Simulation summary

H_i in a-In-Si-O (In:Si = 14:1), averaged over samples by HSE06 (relaxed in HSE06) + transition-state theory with r²SCAN prefactors (remark: a learned potential made the glass; the activation energy is too high, to judge by measurements on In-Ga-Zn oxides) => lg(D / cm² s⁻¹) at 100 °C, Fermi level at E_C, with trapping at charge -1 -17.8, lg(D / cm² s⁻¹) at 200 °C, Fermi level at E_C, with trapping at charge -1 -14.4, lg(D / cm² s⁻¹) at 300 °C, Fermi level at E_C, with trapping at charge -1 -12.1, lg(D / cm² s⁻¹) at 400 °C, Fermi level at E_C, with trapping at charge -1 -10.5
V_O defect in amorphous In2O3, 180-atom supercell, sample 6 by HSE06 + transition-state theory with r²SCAN prefactors (remark: a learned potential made the glass; not checked against measurements; corrected for the glass's own relaxation) => log₁₀ D_q (cm² s⁻¹), q = +2, at 100 °C -17.1, log₁₀ D_q (cm² s⁻¹), q = +2, at 200 °C -13.1
H_i in a-In-Ga-O (In:Ga = 1:2), 180-atom supercell, sample 6 by HISS + transition-state theory with r²SCAN prefactors (remark: a learned potential made the glass; the activation energy is too high, to judge by measurements) => log₁₀ D_q (cm² s⁻¹), q = +1, at 100 °C -17.3, log₁₀ D_q (cm² s⁻¹), q = +1, at 200 °C -14.1, log₁₀ D_q (cm² s⁻¹), q = +1, at 300 °C -12.0
V_O in a-In-Ga-Zn-O (In:Ga:Zn = 2:1:1), 171-atom supercell, sample 2 by HSE06 + transition-state theory with r²SCAN prefactors (remark: a learned potential made the glass; not checked against measurements; corrected for the glass's own relaxation) => log₁₀ D_q (cm² s⁻¹), q = +2, at 100 °C -17.3, log₁₀ D_q (cm² s⁻¹), q = +2, at 200 °C -13.6